With DFT-LDA, we obtain for ScGe2 (space group Cmcm) an atomic volume of 17.2 Å³/atom.

With DFT (PBEsol), we obtain for rhombohedral F6LaRh (space group R-3, rhombohedral) (remark: doubtful) an atomic volume of 16.1 Å³/atom.